ordered Hg0.5Zn0.5Se (P3m1) (at 3 GPa) was studied in Stillinger-Weber (force field), where its volume equals 24 Å³ per atom. Ca3SnI8 (calcium tin iodide) (P3m1) (under biaxial strain of -0.5% in the (0001) plane) was studied in LDA, where its mean electron mass equals 0.36 electron masses. WReS2Se2 (P3m1) was studied in PET-OMat-S (machine-learned potential) (remark: doubtful: it includes the strain energy of another functional's geometry), where its energy of formation equals -0.4 eV per atom. TlPbI3 (Pm-3m) (at 2 GPa) was studied in MS2 (remark: without LO-TO splitting), where its top optical phonon equals 116 cm⁻¹. Li2VSe2 (lithium vanadium selenide) (Fmm2) (under biaxial strain of +2% in the (001) plane) was studied in PBEsol, where its density of states within about 0.2 eV of the Fermi level equals 0.536 states/eV per atom, its spin polarisation near the Fermi level equals 92.64 %, its largest spin moment on one atom equals 2.414 μB, its energy relative to the unstrained cell equals 3.166 meV/atom and its mean in-plane stress, positive in tension equals 1.323 GPa. Within PBEsol, Ni3Cu3Sn2 (Amm2) (+0.75% biaxial strain in the (001) plane) is found to have a volume of 13 Å³ per atom. Within PBE, Dy11Co4SnGe5 (Cm) is found to have a volume of 23 Å³ per atom. Within PBE, In2NAs (P3m1) (-1.5% biaxial strain in the (10-10) plane) is found to have a density of states within about 0.2 eV of the Fermi level of 0.179 states/eV per atom. ordered Sn0.5Si0.5O2 (R-3m) (at 2 GPa) was studied in PBEsol, where its mean electron mass equals 0.56 electron masses. Within PBE, ordered Sn0.5Ge2.5N4 (F-43m) (uniaxial [001] strain of -1.6%) is found to have a volume of 11 Å³ per atom. Within GFN1-xTB (tight binding), Ga7AlSb2As6 (R3) is found to have a lowest optical phonon at the zone centre (negative if imaginary) of 50.98 cm⁻¹. Within PET-OMat-S (machine-learned potential), ZnSnO3 (zinc tin oxide) (C2/m) is found to have a volume of 13 Å³ per atom.